Calculated properties

- BiSbSe₃, free-standing 2D crystal: LDA conduction band minimum below the vacuum level 5.30 eV
- SnPbTe₂ in No. 123, (110) face, t_film = 19.4 Å: r2SCAN conduction band minimum below the vacuum level 3.54 eV